Calculated properties

crystal & system & functional & remark & net Bader charge of the chlorine atom in the ground state [e] & final-state Bader charge of Cl, including the core-hole charge [e] & change in adsorbate Bader electron population from the ground state to the core-hole state (overestimates electron transfer) \\
\hline
a-InGaZnO$_{4}$ functionalized with OH at 6.9 groups/nm² & Cl atom (bonded to Si, and to Zn of the surface; accepting an H bond from O) of intact adsorbed SiCl4, adsorbed at a surface density of 0.86 × 10¹⁴ per cm² & r2SCAN on r2SCAN+rVV10 geometries & one small patch, and a learned potential made the glass; the surface is metastable, as it has a lower form; at best metastable, as a reacted form is lower & -0.71 & -0.02 & 0.20 \\
clean Mo(110) & Cl atom (in Cl3Mo; bonded to Mo, and to 3 Mo of the surface) of the adsorbed product of the step MoCl4* → MoCl3* + Cl* (earlier: MoCl5 dissociates at its bond to Cl), adsorbed at a surface density of 0.89 × 10¹⁴ per cm² & r2SCAN on r2SCAN+rVV10 geometries & the product may have lower forms & -0.65 & -0.12 & 0.65 \\
bare NiSi(010), in the setting Pnma, whose b is the shortest axis & Cl atom (in Cl2Ga; bonded to Ga, and to Ni of the surface) of reacted GaCl3 (split into Cl2Ga (on Ni and Si) and Cl (on Si)), coverage 0.89 per nm² & r2SCAN on r2SCAN+rVV10 geometries & the thin slab distorts; the surface is metastable, as it has a lower form; other products may be lower & -0.58 & -0.01 & 0.61 \\
NH$_{2}$/NH$_{3}$-terminated AlN(0001) (3:1, one adsorbate on each top Al atom) & Cl atom (no bond to the surface; accepting 3 H bonds from N) of reacted HCl (split into Cl (with no bond to the surface) and H (on N)), adsorbed at a surface density of 1.00 × 10¹⁴ per cm² & r2SCAN on r2SCAN+rVV10 geometries & the slab has an unscreened polarization field; other products may be lower & -0.78 & 0.04 & 0.18 \\